At the r²SCAN level, Ge₂Pr₃Ru₂ (space group Pbcm, No. 57) shows a V/N of 22.6 A^3/atom.